Simulation summary

| Formula | System | Functional | Shortest bond from adsorbate H to surface Cu [Å] | Largest change in Y–N bond distance upon adsorption [Å] | Largest change in C–H bond distance upon adsorption [Å] | Largest adsorption-induced change in C-C bond length [Å] |
|---|---|---|---|---|---|---|
| tris(N,N'-diisopropylformamidinato)yttrium adsorbed on bare Cu(111) | coverage 0.67 per nm², intact | r2SCAN+rVV10 | 1.92 | 0.037 | 0.034 | -0.012 |